* CaBeAsF in P4/nmm: the RPA on the bulk modulus (on r²SCAN's orbitals) random phase approximation (RPA) bulk modulus B 74 GPa
* andalusite-type Al$_{2}$GeO$_{5}$: the RPA on the bulk modulus (on r²SCAN's orbitals) random phase approximation (RPA) bulk modulus B 147.7 GPa
* Zr2TcAl3 in P63/mmc: the RPA on the bulk modulus (on r²SCAN's orbitals) random phase approximation (RPA) bulk modulus B 140.8 GPa
* half-Heusler ScPdBi: the RPA on the bulk modulus (on r²SCAN's orbitals) random phase approximation (RPA) bulk modulus B 99.2 GPa